compound & space group & case & theory & computed E$_g$ [eV] \\
\hline
Ta3V3N10 & Amm2 & +1% biaxial strain in the (001) plane & HSE06 & 1.4 \\
GaAl3P2Sb2 & Amm2 & - & HSE06 & 1.1 \\
Li$_2$ZnTi$_3$O$_8$ & P2$_1$3 & under biaxial strain of +0.8% in the (001) plane & r²SCAN & 3.7 \\
CrF6 & R-3 & +1.5% biaxial strain in the (11-20) plane & r2SCANh & 2.7 \\